Simulation summary

| Formula | Symmetry | Case | Method | Remark | Defect formation energy [eV] |
|---|---|---|---|---|---|
| GeSi₅N₈ | I4̄ | neutral N vacancy defect (next to 1 Ge and 2 Si), 28-atom supercell, referenced to the pure elements | PET-OMat-S (machine-learned potential) | - | 3.59 |
| NbPS | Immm | neutral antisite S on the Nb sublattice, 30-atom supercell, referenced to the pure elements | PBE | - | 4.27 |
| Au2Cu | P-3m1 | neutral N interstitial, 27-atom cell, Au-rich | PBE | - | 2.74 |
| NbWSe3Te | P3m1 | neutral Se vacancy (site 2 of 3), 24-atom cell, from the pure elements | PBE+D3(BJ) | - | 2.70 |
| ZrNbN₂ | P6̄m2 | neutral N vacancy defect, 36-atom supercell, referenced to the pure elements | PET-OMat-S (machine-learned potential) | - | 2.62 |
| CsRb₃H₄ | Pm3̄m | neutral Cs self-interstitial, 32-atom supercell, referenced to the pure elements | PBEsol | - | 1.99 |
| Cd2HgZnTe4 | I-4 | neutral Hg-on-Cd antisite (site 1 of 2), 40-atom cell, from the pure elements | PBE+D3(BJ) | - | 0.56 |
| AgAlTe₂ (silver aluminum telluride) | R3̄m | neutral antisite Ag on the Al sublattice, 52-atom supercell, referenced to the pure elements | PET-OMAD-S (machine-learned potential) | - | 0.84 |
| PdNi₃Si₄ | Pm | neutral antisite Si on the Ni sublattice (site 3 of 3), 32-atom supercell, referenced to the pure elements | SevenNet-0 (machine-learned potential) | - | 1.36 |
| Pd₃Cu | I4/mmm | neutral antisite Pd on the Cu sublattice, supercell of 32 atoms, under palladium-rich conditions | PBEsol | - | 0.07 |
| TaWS₂Se₂ | P6̄m2 | neutral Se self-interstitial, 24-atom supercell, referenced to the pure elements | MACE-MPA-0 (machine-learned potential) | doubtful: it includes the strain energy of another functional's geometry | 3.41 |
| Zr₃TiN₄ | Pm3̄m | neutral Zr vacancy defect, 32-atom supercell, referenced to the pure elements | rVV10 | doubtful: it includes the strain energy of another functional's geometry | 3.02 |